First-principles data

Calculations on layered hexagonal Al₀.₆₇Sc₀.₃₃N doped with 16.7 cat% B, held flat (clamped to the wurtzite phase's (0001) plane at -1% biaxial strain, one quasi-random Al24Sc16B8N48 cell) with r²SCAN+rVV10 yield an average QTAIM atomic charge of Al of 2.50 e, an average QTAIM atomic charge of Sc of 1.88 e, an average QTAIM atomic charge of B of 2.25 e and an average QTAIM atomic charge of N of -2.25 e.